| Compound | Symmetry | Method | Bulk modulus K [GPa] |
|---|---|---|---|
| CdZn4Se4S | Imm2, No. 44 | r²SCAN | 64 |
| Ca2Pd4As3 | I-4m2, No. 119 | r²SCAN | 98 |